HSE06 gives CaMnBr5Cl (P1) (remark: doubtful: it includes the strain energy of another functional's geometry) an energy of mixing from CaMnCl6 and CaMnBr6 in the C2 structure of -1.704 meV/atom.